| Crystal | Symmetry | System | Functional | λep |
|---|---|---|---|---|
| BaSn3 | P63/mmc, no. 194 | - | linear response in PBEsol | 0.62 |
| ScC | Pnma | - | linear response in r2SCAN | 0.42 |
| diindium sulfide | P-3m1, no. 164 | - | linear response in PBEsol | 0.98 |
| Ho3N2Se | P63/mmc, no. 194 | - | linear response in r2SCAN | 0.25 |
| BCNd2 | C2/m, no. 12 | - | linear response in r2SCAN | 0.45 |
| Au4HfLi | C2/m, no. 12 | - | linear response in r2SCAN | 0.32 |
| AlSY2 | Cmcm, no. 63 | - | linear response in PBEsol | 0.42 |
| ZrCu2Cd | Fm-3m | - | linear response in r2SCAN | 0.25 |
| Nd4SbTe3 | I4/mmm, no. 139 | - | linear response in r2SCAN | 0.41 |
| hexagonal GePd2 | - | - | linear response in PBEsol | 0.29 |
| Ag3Al5 | Cm | - | linear response in r2SCAN | 0.28 |
| Y3As2Se | Immm | - | linear response in PBEsol | 0.22 |
| GeSc3Se2 | Immm, no. 71 | - | linear response in r2SCAN | 0.22 |
| ordered Hf0.8Ti0.2C | I4/m, no. 87 | - | linear response in r2SCAN | 0.22 |
| Ho5Se4Zn | I4/m, no. 87 | - | linear response in r2SCAN | 0.29 |
| TmS | Fm-3m | - | linear response in r2SCAN | 0.75 |
| Zr5NbC6 | C2/m | - | linear response in r2SCAN | 0.37 |
| ZnZr6N4 | Cmcm | - | linear response in r2SCAN | 0.43 |
| Sc5Pd4Si6 | Immm | - | linear response in r2SCAN | 0.21 |
| Ta2Te | P4/nmm | - | linear response in r2SCAN | 1.28 |
| Al2BLaRu2 | P4/mmm, no. 123 | - | linear response in r2SCAN | 0.23 |
| Ho2Ga3Si | Pmm2 | - | linear response in r2SCAN | 0.62 |
| HgIn4Te3 | P2/c, no. 13 | - | linear response in r2SCAN | 0.74 |
| Ni2PdSi4 | C2/m, no. 12 | spin-orbit: if heavy | linear response in r2SCAN | 0.30 |